PET-MAD-S 1.6 (machine-learned potential) predicts that Nb on the Hf site in trigonal Ti2HfN3 (P-3m1) (1 of 4 replaced) has a substitutional energy of 1.46 eV.
r²SCAN+D3(BJ) gives In on the Sn site (site 1 of 2) in trigonal SnK2GeSb2 (P3m1) (1 of 8 replaced) (remark: doubtful: it includes the strain energy of another functional's geometry) a substitutional energy of 0.59 eV.
SevenNet-0 (machine-learned potential) gives Al substituting for Si in PdNiGeSi (Pmn21) (1 in 8) (remark: doubtful: it relaxed to a cell whose proportions differ from the given one's by over 8%) a substitutional energy of -0.36 eV.
SevenNet-0+D3(BJ) (machine-learned potential) predicts that Sb on the Te site in trigonal In4TeSe2S (P3m1) (1 of 4 replaced) has a substitutional energy of 0.99 eV.